First-principles data

cubic BN, Co_B center, net spin 1 μB at charge +1 and 2 μB at charge 0
functional: HISS
remark: such values missed their lab check
vertical emission energy if radiative (electron capture at charge +1): 4.96 eV
vertical photoionization energy (electron release from charge 0): 6.07 eV
vertical emission energy if radiative (hole capture at charge 0): 0.59 eV
vertical photoionization energy (hole release from charge +1): 1.69 eV

AlN, C_N-Ge_Al associate, charge -1, spin 1/2, about Cs symmetry, nucleus: Al with 4 N at 1.85 to 1.91 Å, 3.16 Å from the atom with the most spin, mean of 2 alike
functional: DD-PBE0 on HSE06 geometries
remark: this charge is never the stable one; rough, as it's sensitive to the k-mesh; the isotropic part lacks core polarization
isotropic ²⁷Al hyperfine coupling a: 10.3 MHz
axial ²⁷Al hyperfine coupling b (A∥ = a + 2b): 1.18 MHz

layered hexagonal phase of AlN containing beryllium at 25% and silicon at 25% of the cation sites, constrained to stay flat, stress-free, one quasi-random Al24Be12Si12N48 cell
functional: r2SCAN+rVV10
remark: not checked against measurements
lattice constant a: 3.144 Å
lattice constant c: 4.206 Å

substitutionally Si-doped MgZnO2 (Pmc21, 12.5% of Zn sites, 2.6×10²¹ cm⁻³), ordered alloy, periodic array of neutral dopants, at the undoped r2SCAN lattice, site symmetry m, no spin-orbit coupling
functional: r²SCAN
remark: not checked against measurements; the host is distorted throughout the cell
theoretical mean energy of the lowest impurity band in the gap (above the valence band edge): 0.11 eV
theoretical bottom of the lowest impurity band in the gap (above the valence band edge): 0.01 eV
theoretical top of the lowest impurity band in the gap (above the valence band edge): 0.16 eV
filling of the lowest impurity band in the gap: 100 %
share on Si of the lowest impurity band in the gap: 0.0 %
share on Si's neighbors of the lowest impurity band in the gap: 22 %

a regular Ge-Ge bond with added N near the interface of GeO2 on Ge(001), 1.1 Å into the Ge from interface 1
functional: HSE06
remark: one site in one model; the defect moves or rebonds away from this site
net spin moment (charge state +1): 0.00 μB
length of the N atom's shortest bond, to Ge (charge state +1): 1.808 Å
intrinsic atomic orbital (IAO) charge of the N atom (charge state +1): -0.92 e

GaN(0001), with three Cl for every four top Ga atoms, ligand transfer Cl* + Hacac → acac* + HCl, which hands acac to a top Ga atom (originally bonded to 3 N and 2 Cl), 1.05 nm² cell
functional: HSE06-D3(BJ)//r2SCAN+rVV10
remark: r2SCAN+rVV10 missed its lab check on barriers; a higher saddle may lie on the way; includes a rearrangement after desorption; other bonds change too; the polar slab has an unscreened field
overall barrier (largest rise from any state to a later one, desorption included): 0.92 eV

product-side complex on the gas-phase ligand-exchange pathway from InHF2 + SiH4 to InH2F + SiH3F, singlet
functional: ωB97X-D3(BJ)
In-F distance (bond that the reaction breaks): 2.37 Å
In-F Mayer bond order (bond that the reaction breaks): 0.15
Si-H distance (bond that the reaction breaks): 4.27 Å
Si-H Mayer bond order (bond that the reaction breaks): 0.00
In-H distance (bond that the reaction forms): 1.70 Å
In-H Mayer bond order (bond that the reaction forms): 0.95

bare Al(111) surface, ordered monolayer of the alcohol C18H38O (R-OH → RO* + ½ H2, R = octadecyl), 4.15 molecules per nm², 2 per cell
functional: r2SCAN+rVV10 on rev-vdW-DF2 geometries
remark: not checked against measurements; a thicker slab binds a little more weakly
reaction energy per molecule (from the uncoated surface and the gas, negative if favourable): -2.57 eV

(011)-twinned MnP-type NiSi with Ni replaced by Mo at the twin boundary, 3.01 solute atoms per nm²
functional: r2SCAN + Landauer transport
remark: this method missed its lab check on pure metals' clean boundaries; may not be converged
specific resistance added to the clean boundary's: 0.52 fΩ m²
specific resistance: 2.36 fΩ m²
mean electron reflection probability: 57.1 %
Landauer conductance per area: 0.2420 ×10¹⁵ S/m²

InAlP2, P-4m2 phase, with 6.25% of P replaced by O (1.4 × 10^21 cm^-3), ordered alloy, periodic array of neutral dopants, at the undoped r2SCAN lattice, no spin-orbit coupling
functional: HSE06 on r2SCAN geometries
remark: not checked against measurements
share of the conduction band edge on O: 0.5 %
spin splitting of the conduction band edge (minority minus majority): 0.038 eV

Cl-covered Ge(001)-2×1, reaction SiH2Cl2(g) + Cl* → H* + SiHCl3(g) (exchange with a surface group; the two bonds swap partners) at a surface Sn atom next to Ge, 2.56 nm² cell
functional: r2SCAN+rVV10
H-Sn distance at the transition state (a bond that the reaction forms): 1.91 Å
Si-Cl distance at the transition state (a bond that the reaction forms): 2.29 Å
H-Si distance at the transition state (a bond that the reaction breaks): 1.68 Å
Sn-Cl distance at the transition state (a bond that the reaction breaks): 2.67 Å
lower bound on the transition state's imaginary frequency: 138 cm-1

vapor-phase conversion of NiHCl and SiH4 into NiH2 and SiH3Cl by exchange of ligands
functional: ωB97X-D3(BJ)
Ni-Cl distance (reacting bond in the first reactant): 2.12 Å
Ni-Cl Mayer bond order (reacting bond in the first reactant): 0.98
Hirshfeld charge on the Ni in the first reactant: 0.42 e
Si-H distance (reacting bond in the second reactant): 1.48 Å
Si-H Mayer bond order (reacting bond in the second reactant): 0.96
Hirshfeld charge on the Si in the second reactant: 0.29 e

nitrogen interstitial in the subsurface region of ZrSi2(021) (Si-terminated), axes c < a < b, the most weakly bound atom of an adsorbed layer of 9.8 N atoms/nm² (6 per cell), with the others left on the surface, most stable site up to 2.58 Å deep
functional: rev-vdW-DF2
remark: the layer reconstructs the surface, and other reconstructions may be lower; metastable, as a structure with one of the layer's atoms under the surface lies lower
height of N above the clean surface's top atoms: -0.57 Å
distance from N to the nearest Si: 1.83 Å
distance from N to the nearest Zr: 2.26 Å
distance from N to the nearest other N of the layer: 2.73 Å
Bader charge of N: -2.18 e

otherwise H-covered Si(001)-2×1, reaction Ge2H5* → GeH* + GeH4(g) (elimination from an adsorbed fragment; the group's GeH3 leaves with one of its own H atoms) at the two atoms of one dimer (Ge-Ge2H5 and Ge-H), 2.36 nm² cell
functional: RPBE//r2SCAN+rVV10
remark: not checked against measurements
activation barrier (largest rise from a minimum to a saddle): 1.55 eV

gaseous ZnCl(OPh), name: chloro(phenoxo)zinc
functional: G0W0@ωB97X-D3(BJ)//ωB97X-D3(BJ)
binding energy of occupied level 1 (counted from the highest, with levels of like energy grouped): 8.4 eV

yttrium interstitial in amorphous hydrogenated silicon, 10 at.% hydrogen, charge +3, Fermi level at mid-gap, mean over cells' lowest sites
functional: r2SCAN+rVV10 on r2SCAN geometries
remark: not checked against measurements; a learned potential made the glass; the glass settled further in some cells
solution energy (against bulk Y): -0.42 eV
solution energy (against a free Y atom): -4.76 eV